Calculated properties

We ran r2SCAN+rVV10 on a one-layer CuInP2Se6 sheet adopting the CuInP2S6 structure (initially polar structure relaxed under +1% biaxial strain, P pointing up) (remark: this method missed its lab check) and found that its z of the mobile cation relative to the layer's middle is 1.304 Å.